DFT results

| Formula | Case | Theory | Remark | TS energy shift, covered minus clean surface, gas-referenced [eV] |
|---|---|---|---|---|
| reaction Rh(EtCp)(cod)* → Rh(cyclo[CH2CH2CHCHCH2CHCHCH])(EtCp)* + H* on Rh(211) precovered with 7.9 NH per nm² | 1.78 nm² cell, cod: 1,5-cyclooctadiene | RPBE//rev-vdW-DF2 | it binds differently on the clean surface | 1.24 |
| HCOOH* decomposition into HCO* and OH* on the Ru(0001) surface carrying 2.5 acac groups per nm² | 1.59 nm² cell, acac: acetylacetonate | r²SCAN+rVV10//rev-vdW-DF2 | the same calculation in rev-vdW-DF2 missed its lab check on clean surfaces' barriers; the clean surface's cell may differ in width | 0.09 |
| the reaction NH3* → NH2* + H* on Ir(111) precovered with 1.9 (Cp) per nm² | 1.61 nm² cell | rev-vdW-DF2 | this method missed its lab check on clean surfaces' barriers; the layer has a lower arrangement that the search missed; the clean surface's cell may differ in width | 0.17 |
| reaction MoO2(acac)2* → MoO2(CH3C(O)CHC(CH2)O)(acac)* + H* on Mo(321) precovered with 9.0 NH per nm² | 1.67 nm² cell, acac: acetylacetonate | optB88-vdW//rev-vdW-DF2 | the same calculation in rev-vdW-DF2 missed its lab check on clean surfaces' barriers; the layer rearranges into a higher form than its reference, and a lower one may exist; the search may have missed a lower arrangement of the layer; the clean surface was searched harder than the layer; it binds differently on the clean surface | 2.98 |
| step SiHCl3* → SiHCl2* + Cl* on Cl-precovered NiSi(111) (Ni/Si termination, 6.9 Cl nm⁻²) | surface cell area 1.16 nm² | rev-vdW-DF2 | this method missed its lab check on clean surfaces' barriers; the layer rearranges into a higher form than its reference, and a lower one may exist; the clean surface was searched harder than the layer; it binds differently on the clean surface | 1.33 |
| the reaction Si3H8* → SiH3SiH2SiH2* + H* on Ru/Si-terminated CsCl-type RuSi(110) precovered with 7.2 Cl per nm² | 0.97 nm² cell | optB88-vdW//rev-vdW-DF2 | the same calculation in rev-vdW-DF2 missed its lab check on clean surfaces' barriers; the barrier may be too high, as the path starts above the reactants' lowest state; the saddle has no imaginary mode on a rigid slab; the surface itself rearranges; the layer rearranges into a higher form than its reference, and a lower one may exist; the clean surface was searched harder than the layer; the saddle is mainly another motion than the bond's breaking | 1.81 |
| reaction Ni(CH2CHCH2)(Cp)* → Ni(Cp)* + CH2CHCH2* on Ni-terminated δ-Ni2Si(100) (axes b < a < c) precovered with 2.9 N(CH3)2 per nm² | surface cell area 1.05 nm² | rev-vdW-DF2 | this method missed its lab check on clean surfaces' barriers; the surface itself rearranges; the layer rearranges into a higher form than its reference, and a lower one may exist; it binds differently on the clean surface; the clean surface's value is doubtful | 2.50 |
| reaction TiCpCl3* → TiCl3* + (Cp)* on Al-terminated γ-TiAl(110) precovered with 5.8 C2H5 per nm² | surface cell area 1.37 nm² | rev-vdW-DF2 | this method missed its lab check on clean surfaces' barriers; the surface itself rearranges; the layer rearranges into a higher form than its reference, and a lower one may exist; may include a further rebuilding of the surface; only an estimate, as no saddle converged; it binds differently on the clean surface; the clean surface's value is doubtful | 3.21 |